At the r2SCAN+rVV10 level, a cubic Ca3BiN (110)/layered lithium niobite (0001) stack shows an ideal work of separation of 1.00 J m⁻², a shortest distance across the interface of 2.38 Å and an interface dipole potential of 1.29 eV. At the r2SCAN+rVV10 with HSE06 band edges level, orthorhombic Ba2PdF6 (100) on top of silicon carbide (100) (F-43m) shows a valence band offset Ev(Ba2PdF6) − Ev(SiC) of -1.52 eV and a conduction band offset Ec(Ba2PdF6) − Ec(SiC) of 0.277 eV.